Task: estimate the HSE06@PBE result for LiC [No. 71] (+2.4% biaxial strain in the (001) plane, other dimensions held).
Answer: calculated direct band gap 4.722 eV

Q: What does SevenNet-l3i5 (machine-learned potential) give for Hg4SeTe3 [P3m1]?
A: The shear modulus (VRH average) is 11.05 GPa, the polycrystalline Young's modulus (Hill) is 29.98 GPa, the elastic modulus C11 is 49.91 GPa, the elastic modulus C12 is 31.20 GPa, the elastic modulus C13 is 22.72 GPa and the elastic modulus C33 is 61.63 GPa.

Task: estimate the MACE-MPA-0 (machine-learned potential) result for CoPt3Si4 [No. 107].
Answer: atomic volume 14 Å³/atom

Q: What does r²SCAN give for ordered W0.25Mo0.75N [No. 12]?
A: The electronic density of states near the Fermi level (within about 0.2 eV) is 0.417 states/eV per atom.